Computed values

SevenNet-0 (machine-learned potential) predicts that IMn2P [Cm] (-2% uniaxial strain along [100]) (remark: doubtful) has a strain energy of 1.262 meV atom⁻¹ and an axial stress under uniaxial loading (tensile positive) of -0.842 GPa.
PBE predicts that AlGaInO6Sc [Cm] (+1.5% biaxial strain in the (001) plane) has a strain energy of 4.501 meV atom⁻¹ and a mean in-plane stress σ∥ (positive = tensile) of 4.142 GPa.
PET-OMat-S (machine-learned potential) predicts that Mn2SeTe [P-6m2] (+1.2% biaxial strain in the (0001) plane) has a strain energy of 1.280 meV atom⁻¹ and a mean in-plane stress σ∥ (positive = tensile) of 0.711 GPa.
PET-OMat-S (machine-learned potential) gives Co2Ni2Sr3Zr3 [Cm] (+1% biaxial strain in the (100) plane) a strain energy of 1.061 meV atom⁻¹ and a mean in-plane stress σ∥ (positive = tensile) of 0.682 GPa.
PBE+D3(BJ) gives ClFLi2 [P4/mmm] (+1.5% uniaxial strain along [100]) a strain energy of 0.758 meV atom⁻¹ and an axial stress under uniaxial loading (tensile positive) of 1.267 GPa.
PBEsol gives a 2D slab of InS (+6% biaxial strain in its plane) a strain energy of 50.71 meV atom⁻¹ and an average in-plane stress σ2D (+ tensile, − compressive) of 3.764 N/m.
PBEsol predicts that N3NbTa2 [R32] (+0.8% biaxial strain in the (10-10) plane) has a strain energy of 3.192 meV atom⁻¹ and a mean in-plane stress σ∥ (positive = tensile) of 6.130 GPa.
SevenNet-l3i5 (machine-learned potential) predicts that AgCl8CuSc2 [P-4] (+4.5% biaxial strain in the (110) plane, other dimensions held) has a strain energy of 4.535 meV atom⁻¹ and a mean in-plane stress σ∥ (positive = tensile) of 0.489 GPa.